Computed values

Pd8AuZn2 (C2/m, #12), (001) surface, film 11.8 angstroms in thickness; PET-OMat-S (machine-learned potential); surface energy: 1.49 J/m2
TiNb2Ga2, (100) thin film, thickness t ≈ 14 Å (ordered-cell indices); r²SCAN (remark: doubtful: the cells may be in different spin or electronic states, so their differences needn't come from the stated change); density of states within about 0.2 eV of the Fermi level: 0.885 states/eV per atom
Nb4O5 (P4_2/nmc, #137), Nb-site Fe (FeNb), 1 out of 16; r2SCAN+rVV10 (remark: doubtful: the cells may be in different spin or electronic states, so their differences needn't come from the stated change); density of states within about 0.4 eV of the Fermi level: 0.214 states/eV per atom
HfZrNbS6 (P312, #149), nanosheet, 4L; vdW-DF-cx; density of states within about 0.2 eV of the Fermi level: 0.491 states/eV per atom
Y3Rh9Sn3Si2 (P-62m, #189), neutral vacant Si site (VSi), 34-site supercell; r²SCAN; density of states within about 0.4 eV of the Fermi level: 0.383 states/eV per atom
Rb2TeSe2 (Cmc2_1, #36); MS0 (remark: doubtful: it includes the strain energy of another functional's geometry); formation energy: -0.94 eV/atom
HfTi4NbN6 (Pm, #6), neutral vacant N site (VN) (next to 1 Nb and 5 Ti), 24-site supercell; r²SCAN; density of states within about 0.4 eV of the Fermi level: 0.412 states/eV per atom
CrB-type YSi; OFR2; density of states within about 0.4 eV of the Fermi level: 0.530 states/eV per atom
FrLuS2 (P6_3/mmc, #194); GGA-PBEsol; hole mass (harmonic mean over directions): 0.512 m_e; shear modulus (Hill average): 28.80 GPa; Young's modulus (Hill average): 71.90 GPa; elastic constant C11: 84.28 GPa; elastic constant C12: 27.34 GPa
Pd3Sn2S2 (I2_13, #199), S-site N (NS), 1 out of 8; r²SCAN; density of states within about 0.4 eV of the Fermi level: 0.320 states/eV per atom
Ge2Si (Cmc2_1, #36); HSE; formation energy: 0.02 eV/atom
Ru8SiGe7 (R3, #146); GGA-PBEsol; formation energy: -0.36 eV/atom
Ag5In2Sn (Pmmm, #47), neutral vacant Ag site (VAg) (site 2 of 4), 32-site supercell; HSE12s (remark: doubtful: the k-mesh, or the interpolation on it, may be too coarse); density of states within about 0.4 eV of the Fermi level: 0.291 states/eV per atom
Co6BSn2 (Fm-3m), (111) surface, 4.3 Å film; r2SCAN+rVV10; work function: 4.58 eV
PdCuSn4 (Fmmm, #69), neutral vacant Pd site (VPd), 24-site supercell; HSE; density of states within about 0.4 eV of the Fermi level: 0.359 states/eV per atom
Ba2MgP2 (Cmc21), (100) surface, 6.6 Å film; BEEF-vdW; electron affinity: 3.30 eV